First-principles data

tetragonal MgAlCH in P4/mmm by r²SCAN → volume per atom 9.8 Å3/atom
monoclinic TaSnPt2Te8 in P2/m by LDA+SOC → electronic density of states near the Fermi level (within about 0.4 eV) 0.580 states/eV per atom
orthorhombic Ru2Cl3Br3 in Amm2, ε_biax = +2.4% in the (001) plane by rVV10 → electronic density of states near the Fermi level (within about 0.2 eV) 0.800 states/eV per atom, energy relative to the unstrained structure 5.213 meV per atom, ⟨σ∥⟩ (tension positive) 1.267 GPa
HfZr2TiO8 in Amm2 by GGA-PBEsol → volume per atom 10.7 Å3/atom